| Crystal | Space group | Case | Functional | Total carbon spin population [electrons] | Total nitrogen spin population [electrons] | Total silicon spin population [electrons] |
|---|---|---|---|---|---|---|
| 3C-SiC | F-43m | C on Si's site next to N on C's site, 3C polytype, charge 0, spin 1/2, about C3v symmetry | r2SCAN on HSE06 geometries | 0.57 | 0.01 | 0.41 |